Computed values

crystal & space group & case & theory & remark & electron effective mass [electron masses] & experiment \\
\hline
LiCuSO$_{4}$ & I$\bar{4}$, no. 82 & - & r²SCAN & - & 0.55 & - \\
C$_{6}$H$_{6}$Se$_{6}$ & P2$_{1}$/c, no. 14 & - & HSE06+D3(BJ) & - & 1.93 & - \\
IrSbP & P2$_{1}$/c, no. 14 & +0.8% (001) biaxial strain & HSE06 & doubtful & 0.41 & - \\
C$_{13}$H$_{10}$N$_{4}$Te$_{5}$ & C2, no. 5 & +1.5% (010) biaxial strain & r2SCAN+D3(BJ) & doubtful & 4.83 & - \\
Tl$_{2}$MnSiTe$_{4}$ & I$\bar{4}$2m, no. 121 & - & r²SCAN & - & 0.43 & - \\
Pb2MgZnSe4 & Pm & on the lattice of Pb2CdZnSe4 & HSE06 & - & 0.56 & - \\
In$_{2}$Ga$_{4}$SeS$_{5}$ & Cm, no. 8 & sheared by +5.4% between the [010] and [100] axes & PBEsol+D3(BJ) & - & 0.16 & - \\
Li2AlH5 & P4/mmm & - & PBEsol & - & 0.66 & - \\
bcc Ar & Im$\bar{3}$m, no. 229 & - & r2SCAN+D3(BJ) & - & 0.57 & Ar (solid, Fm-3m): electron mass 0.45 m_e (from Wannier series of CH3I impurity, impurity exciton spectra) \\
CsCuF$_{6}$ & R$\bar{3}$, no. 148 & +0.5% (10$\bar{1}$0) biaxial strain & r²SCAN & doubtful & 3.84 & - \\
Cu$_{2}$HgSiS$_{2}$TeSe & P1, no. 1 & -3% (001) biaxial strain & HSE06 & - & 0.16 & - \\
Cd$_{6}$S$_{2}$SeTe$_{3}$ & Cm, no. 8 & +1% (001) biaxial strain & AM05 & - & 0.07 & - \\
Ga2Te5 & I4/m & +3% uniaxial strain along [100], other dimensions held & MS-PBEl & doubtful & 0.21 & - \\
C$_{14}$H$_{14}$N$_{4}$O$_{4}$ & P$\bar{1}$, no. 2 & +1.5% (100) biaxial strain & r2SCAN+D3(BJ) & doubtful & 4.17 & - \\
Ba2I3Br & P-3m1 & - & r²SCAN & doubtful: two programs disagree under PBEsol & 0.47 & - \\
BaSr2AlO4F & I4/mcm & -1.6% biaxial strain in the (110) plane & r2SCAN+D3(BJ)-ATM & - & 1.11 & - \\
C$_{9}$H$_{9}$ClO$_{3}$ & P2$_{1}$, no. 4 & under an applied pressure of 1 GPa & HSE06+D3(BJ) & doubtful & 6.17 & - \\
Ba$_{2}$GeO$_{4}$ & Ama2, no. 40 & - & r²SCAN & - & 0.41 & - \\
CS2 & Cmce & - & rVV10 & doubtful & 0.92 & - \\
GeF$_{4}$ & C2/c, no. 15 & - & r2SCAN+D3(BJ) & - & 0.71 & - \\
ordered Cd$_{0.5}$Mg$_{0.5}$Se$_{0.5}$Te$_{0.5}$ & Pmn2$_{1}$, no. 31 & - & LMBJ & - & 0.21 & - \\
La2NiCdO6 & R-3 & - & LDA & - & 3.01 & - \\
C$_{4}$H$_{5}$BrClN$_{3}$ & P$\bar{1}$, no. 2 & - & HISS & - & 3.24 & - \\
InSiP & R3m, no. 160 & - & SCAN & doubtful & 0.31 & - \\